| Crystal | Case | Functional | Remark | Migration energy Em (deepest site to the peak of the lowest-barrier path across the glass) [eV] |
|---|---|---|---|---|
| amorphous GeSe2 | one CO molecule, at one cell's bottleneck, centred 2.44 Å from the nearest atom of the undisturbed glass, closest contact C to Se 2.56 Å | PBE0-D3(BJ) on r2SCAN+rVV10 geometries | not checked against measurements; a learned potential made the glass; a lower path may be missing; counted from a lower form of the glass | 1.11 |
| Si44O66 model of amorphous SiOₓ with x = 1.5 | one N2 molecule, at one cell's bottleneck, in a ring of 7 Si and 7 O atoms, centred 2.27 Å from the nearest atom of the undisturbed glass, closest contact N to O 2.54 Å | r2SCAN on r2SCAN+rVV10 geometries | not checked against measurements; the glass is a bond-switching model; a lower site may be missing; the top is approximate, as no saddle converged | 1.25 |